Within HSE06 on r2SCAN geometries, 4H-SiC (P63mc) with Ga on 2.78% of the C sites (1.3×10²¹ cm⁻³) (periodic array of neutral dopants, site beside 4 Si (hexagonal), at the undoped r2SCAN lattice, site symmetry 3m, no spin-orbit coupling) (remark: not checked against measurements; another form is close in energy, and other methods may prefer it; the valence band edge is ill-defined) is found to have a calculated mean energy of the majority-spin Ga p level in the gap (above the valence band edge) of 0.61 eV, a calculated bottom of the majority-spin Ga p level in the gap (above the valence band edge) of 0.52 eV, a calculated top of the majority-spin Ga p level in the gap (above the valence band edge) of 0.64 eV, an occupancy of the majority-spin Ga p level in the band gap of 100 % and a share on Ga of the majority-spin Ga p level in the gap of 30 %.